Simulation summary

## tetragonal silicon disulfide (#122), -1.5% biaxial strain in the (001) plane
GGA-PBEsol results
elastic constant C33: 51.93 GPa
elastic constant C44: 34.66 GPa
energy relative to the unstrained cell: 0.665 meV/atom
mean in-plane stress, positive in tension: -0.315 GPa
Poisson's ratio (Hill average): 0.217
longitudinal speed of sound in a polycrystal: 4.782 km/s

## Al2InN3 (#156)
GGA-PBEsol results
elastic constant C33: 380.5 GPa
elastic constant C44: 68.88 GPa
Poisson's ratio (Hill average): 0.289
Vickers hardness (empirical estimate): 12.87 GPa
longitudinal speed of sound in a polycrystal: 7.701 km/s
transverse speed of sound in a polycrystal: 4.198 km/s